Calculated properties

| Compound | Space group | Method | Remark | Energy of mixing from Ga5AlP6 and Ga5SbP6 in the Cm structure [meV/atom] |
|---|---|---|---|---|
| Ga10AlSbP12 | P1, triclinic | PBEsol+D3 | doubtful: it includes the strain energy of another functional's geometry | 13.75 |